DFT results

HSE06 with spin-orbit coupling where it matters, at 300 K gives ZnBe3Se4 in Cm, monoclinic a density of states effective mass of holes calculated with the HSE06 hybrid functional of 0.57 mₑ.